DFT results

Formula & Case & Theory & Remark & Oxygen-17 quadrupolar coupling C_Q [MHz] & Electric field gradient asymmetry parameter \\
\hline
a-InGaZnO$_{4}$ (low density, 5.24 g/cc) & O atom (neighbours Ga at 1.89 Å (which has 4 O), In at 2.03 Å (4 O), Zn at 2.09 Å (4 O); 2.01 Å from the defect) at an O vacancy (charge 0; the missing O was bonded to 1 In, 2 Ga and 1 Zn; nearest metals Zn at 1.7 Å, Ga at 1.8 Å, Ga at 1.9 Å, In at 2.5 Å and Zn at 3.7 Å) & LAK on r2SCAN geometries & such values missed their lab check; a learned potential made the glass; the sign means little, as η is near 1 & 4.77 & 0.96 \\